{"compound": "zinc-blende SiC", "system": "barium atom occupying a silicon lattice site (BaSi)", "method": "r²SCAN", "remark": "the spin is unsure", "local moment on the Ba atom (charge 0, in its PAW sphere) [μB]": 0.13, "local moment on the Ba atom (charge -1, in its PAW sphere) [μB]": 0.08}